{"compound": "inverse spinel Zn2SnO4", "space_group": "P4_122, no. 91", "system": "Ag_i", "method": "DD-RSH-CAM", "remark": "the guest may have taken a host atom's site", "distance from the Ag atom to its nearest neighbour, O (charge +4) [Å]": 1.95, "distance from the Ag atom to its nearest neighbour, O (charge +3) [Å]": 2.11}